Simulation summary

Task: estimate the r2SCAN result for Hf3MoB4 (Pm, No. 6).
Answer: ω_p 3.64 eV, rms electron group velocity at E_F 4.22 ×10⁵ m/s, resistivity–mean free path product (ρλ) 17.4 ×10⁻¹⁶ Ω m², smallest principal plasma frequency 2.59 eV, largest principal plasma frequency 5.04 eV and ρλ along the most favorable axis 9.43 ×10⁻¹⁶ Ω m²

Q: What does r2SCAN give for La4PNS2 (P2/m, No. 10)?
A: The ω_p is 3.41 eV, the rms electron group velocity at E_F is 5.62 ×10⁵ m/s, the resistivity–mean free path product (ρλ) is 25.1 ×10⁻¹⁶ Ω m², the smallest principal plasma frequency is 3.28 eV, the largest principal plasma frequency is 3.64 eV and the ρλ along the most favorable axis is 21.9 ×10⁻¹⁶ Ω m².

Task: estimate the r2SCAN result for ScTi2Rh3 (P4/mmm, No. 123).
Answer: ω_p 4.18 eV, rms electron group velocity at E_F 3.49 ×10⁵ m/s, resistivity–mean free path product (ρλ) 10.7 ×10⁻¹⁶ Ω m², smallest principal plasma frequency 3.85 eV, largest principal plasma frequency 4.77 eV and ρλ along the most favorable axis 8.83 ×10⁻¹⁶ Ω m²

Task: estimate the r2SCAN result for TiMo3Ga2C2 (P3m1, No. 156).
Answer: ω_p 4.11 eV, rms electron group velocity at E_F 4.47 ×10⁵ m/s, resistivity–mean free path product (ρλ) 13.8 ×10⁻¹⁶ Ω m², smallest principal plasma frequency 1.44 eV, largest principal plasma frequency 4.93 eV and ρλ along the most favorable axis 9.73 ×10⁻¹⁶ Ω m²

Q: What does r2SCAN give for Mn2O2Se (I4/mmm, No. 139)?
A: The ω_p is 6.01 eV, the rms electron group velocity at E_F is 9.07 ×10⁵ m/s, the resistivity–mean free path product (ρλ) is 13.4 ×10⁻¹⁶ Ω m², the smallest principal plasma frequency is 0.34 eV, the largest principal plasma frequency is 7.35 eV and the ρλ along the most favorable axis is 8.96 ×10⁻¹⁶ Ω m².

Task: estimate the r²SCAN+rVV10 result for BaAuGeTe3 (P21/m).
Answer: ω_p 1.61 eV, rms electron group velocity at E_F 2.32 ×10⁵ m/s, resistivity–mean free path product (ρλ) 48.6 ×10⁻¹⁶ Ω m², smallest principal plasma frequency 1.10 eV, largest principal plasma frequency 2.02 eV and ρλ along the most favorable axis 33.0 ×10⁻¹⁶ Ω m²

Task: estimate the r2SCAN result for Sc2AuSi (Amm2, No. 38).
Answer: ω_p 2.93 eV, rms electron group velocity at E_F 4.55 ×10⁵ m/s, resistivity–mean free path product (ρλ) 27.2 ×10⁻¹⁶ Ω m², smallest principal plasma frequency 2.01 eV, largest principal plasma frequency 4.17 eV and ρλ along the most favorable axis 14.7 ×10⁻¹⁶ Ω m²

Q: What does r2SCAN give for Li2Ag2Au2InAl (P-4m2, No. 115)?
A: The ω_p is 7.59 eV, the rms electron group velocity at E_F is 12.0 ×10⁵ m/s, the resistivity–mean free path product (ρλ) is 10.5 ×10⁻¹⁶ Ω m², the smallest principal plasma frequency is 7.38 eV, the largest principal plasma frequency is 7.70 eV and the ρλ along the most favorable axis is 10.1 ×10⁻¹⁶ Ω m².

Task: estimate the r2SCAN result for MnRh2Al8 (Immm, No. 71).
Answer: ω_p 2.78 eV, rms electron group velocity at E_F 4.65 ×10⁵ m/s, resistivity–mean free path product (ρλ) 32.7 ×10⁻¹⁶ Ω m², smallest principal plasma frequency 1.70 eV, largest principal plasma frequency 3.95 eV and ρλ along the most favorable axis 18.3 ×10⁻¹⁶ Ω m²

Task: estimate the r2SCAN result for LaCuSn (P6_3/mmc, No. 194).
Answer: ω_p 2.02 eV, rms electron group velocity at E_F 4.89 ×10⁵ m/s, resistivity–mean free path product (ρλ) 63.8 ×10⁻¹⁶ Ω m², smallest principal plasma frequency 1.29 eV, largest principal plasma frequency 2.30 eV and ρλ along the most favorable axis 50.3 ×10⁻¹⁶ Ω m²

Q: What does r2SCAN give for Y5Rh2Sb (I4/mcm, No. 140)?
A: The ω_p is 2.25 eV, the rms electron group velocity at E_F is 2.42 ×10⁵ m/s, the resistivity–mean free path product (ρλ) is 25.4 ×10⁻¹⁶ Ω m², the smallest principal plasma frequency is 2.19 eV, the largest principal plasma frequency is 2.34 eV and the ρλ along the most favorable axis is 24.3 ×10⁻¹⁶ Ω m².

Task: estimate the r²SCAN+rVV10 result for Sc5HfSb6 (C2/m).
Answer: ω_p 3.29 eV, rms electron group velocity at E_F 6.59 ×10⁵ m/s, resistivity–mean free path product (ρλ) 30.4 ×10⁻¹⁶ Ω m², smallest principal plasma frequency 3.24 eV, largest principal plasma frequency 3.34 eV and ρλ along the most favorable axis 29.3 ×10⁻¹⁶ Ω m²

Q: What does r²SCAN+rVV10 give for Ta3MoS8 (Cm, No. 8)?
A: The ω_p is 1.37 eV, the rms electron group velocity at E_F is 2.50 ×10⁵ m/s, the resistivity–mean free path product (ρλ) is 71.2 ×10⁻¹⁶ Ω m², the smallest principal plasma frequency is 0.13 eV, the largest principal plasma frequency is 1.86 eV and the ρλ along the most favorable axis is 39.3 ×10⁻¹⁶ Ω m².

Q: What does r2SCAN give for Y2Mg2Cu (Ibam, No. 72)?
A: The ω_p is 2.55 eV, the rms electron group velocity at E_F is 3.07 ×10⁵ m/s, the resistivity–mean free path product (ρλ) is 25.9 ×10⁻¹⁶ Ω m², the smallest principal plasma frequency is 2.38 eV, the largest principal plasma frequency is 2.78 eV and the ρλ along the most favorable axis is 22.4 ×10⁻¹⁶ Ω m².

Q: What does r²SCAN+rVV10 give for CuAu-type NaBi?
A: The ω_p is 7.76 eV, the rms electron group velocity at E_F is 14.1 ×10⁵ m/s, the resistivity–mean free path product (ρλ) is 12.5 ×10⁻¹⁶ Ω m², the smallest principal plasma frequency is 3.52 eV, the largest principal plasma frequency is 9.17 eV and the ρλ along the most favorable axis is 9.44 ×10⁻¹⁶ Ω m².

Task: estimate the r2SCAN result for CaMgCu4 (F-43m).
Answer: ω_p 5.76 eV, rms electron group velocity at E_F 6.05 ×10⁵ m/s and resistivity–mean free path product (ρλ) 9.81 ×10⁻¹⁶ Ω m²

Q: What does r2SCAN give for Co5Pd (C2/m, No. 12)?
A: The ω_p is 6.52 eV, the rms electron group velocity at E_F is 4.93 ×10⁵ m/s, the resistivity–mean free path product (ρλ) is 7.99 ×10⁻¹⁶ Ω m², the smallest principal plasma frequency is 6.18 eV, the largest principal plasma frequency is 7.01 eV and the ρλ along the most favorable axis is 6.18 ×10⁻¹⁶ Ω m².

Task: estimate the r2SCAN result for Y2AuZn3Al4 (P-4m2, No. 115).
Answer: ω_p 4.92 eV, rms electron group velocity at E_F 7.73 ×10⁵ m/s, resistivity–mean free path product (ρλ) 16.2 ×10⁻¹⁶ Ω m², smallest principal plasma frequency 4.58 eV, largest principal plasma frequency 5.08 eV and ρλ along the most favorable axis 15.2 ×10⁻¹⁶ Ω m²

Q: What does r2SCAN give for LiCePu2S4 (P2/m, No. 10)?
A: The ω_p is 0.76 eV, the rms electron group velocity at E_F is 1.05 ×10⁵ m/s, the resistivity–mean free path product (ρλ) is 107 ×10⁻¹⁶ Ω m², the smallest principal plasma frequency is 0.44 eV, the largest principal plasma frequency is 1.00 eV and the ρλ along the most favorable axis is 64.9 ×10⁻¹⁶ Ω m².

Task: estimate the r2SCAN result for Mg6AgIn3 (P2_1/m, No. 11).
Answer: ω_p 6.09 eV, rms electron group velocity at E_F 9.29 ×10⁵ m/s, resistivity–mean free path product (ρλ) 13.0 ×10⁻¹⁶ Ω m², smallest principal plasma frequency 5.45 eV, largest principal plasma frequency 6.80 eV and ρλ along the most favorable axis 11.0 ×10⁻¹⁶ Ω m²

Q: What does r²SCAN+rVV10 give for Rb6HgO2 (P-31m)?
A: The ω_p is 0.99 eV, the rms electron group velocity at E_F is 2.16 ×10⁵ m/s, the resistivity–mean free path product (ρλ) is 113 ×10⁻¹⁶ Ω m², the smallest principal plasma frequency is 0.95 eV, the largest principal plasma frequency is 1.02 eV and the ρλ along the most favorable axis is 107 ×10⁻¹⁶ Ω m².

Task: estimate the r²SCAN+rVV10 result for TiH2Se2 (C2/m).
Answer: ω_p 1.42 eV, rms electron group velocity at E_F 3.12 ×10⁵ m/s, resistivity–mean free path product (ρλ) 97.6 ×10⁻¹⁶ Ω m², smallest principal plasma frequency 0.08 eV, largest principal plasma frequency 1.75 eV and ρλ along the most favorable axis 64.1 ×10⁻¹⁶ Ω m²

Q: What does r2SCAN give for TiMnAs (P-62m, No. 189)?
A: The ω_p is 2.39 eV, the rms electron group velocity at E_F is 2.54 ×10⁵ m/s, the resistivity–mean free path product (ρλ) is 23.3 ×10⁻¹⁶ Ω m², the smallest principal plasma frequency is 2.36 eV, the largest principal plasma frequency is 2.44 eV and the ρλ along the most favorable axis is 21.7 ×10⁻¹⁶ Ω m².

Q: What does r²SCAN+U+rVV10 give for Cs4LiMn3Br12 (Im-3m, No. 229)?
A: The ω_p is 1.17 eV, the rms electron group velocity at E_F is 2.53 ×10⁵ m/s, the resistivity–mean free path product (ρλ) is 97.7 ×10⁻¹⁶ Ω m² and the spin polarization P of the electric current is 100 %.